Simulation summary

At the r²SCAN+rVV10 level, the In_Al^× defect in CdInAlO4 (R3m) (28-atom cell, from the pure elements) (remark: doubtful: it includes the strain energy of another functional's geometry) shows an energy of formation of 3.76 eV.
According to GGA-PBEsol, Ta3Ge2Si4 (C222) has a N(E) within ~0.2 eV of EF of 0.369 states/eV per atom.
According to GGA-PBE, a (110) slab of ScInN2 (P4/mmm) (11.4 Å film) has an electron affinity of 3.66 eV.
At the GGA-PBEsol level, a (100) slab of Fe3Ni2 (C2/m) (11.3 Å film) (remark: doubtful: the cells may differ in a second way, such as a distortion that only some of them made, so their differences needn't come from the stated change) shows a N(E) within ~0.2 eV of EF of 1.010 states/eV per atom, a spin polarization near the Fermi level of -40.88 % and a largest single-site spin moment (m_max) of 2.587 Bohr magnetons.
According to GGA-PBE, β-FeB (Pnma) has a total magnetic moment per atom of 0.60 Bohr magnetons per atom. Experiment gives it a saturation moment per atom of 0.56 μB (extrapolated to 0 K).
At the GGA-PBEsol level, the Si_Al defect in GaAl2As3 (Immm) (25% Si) shows a unit cell dimension a of 3.705 Å, a b lattice parameter of 5.254 Å, a length of lattice vector c of 11.28 Å, an average distance from the dopant site to its 6 nearest neighbors of 2.573 Å and a ΔV_atom/V_atom of -0.761 %.
At the r²SCAN+D4 level, In3GaTe2SeS (Cm) (remark: doubtful: it includes the strain energy of another functional's geometry) shows a formation energy referenced to the Cm phases of In4Te2SeS and Ga4Te2SeS of -1.438 meV/atom.
At the optB88-vdW level, a (11-20)-oriented film of MgZnSe2 (about 8 Å thick) shows a VBM depth below vacuum of 6.24 eV.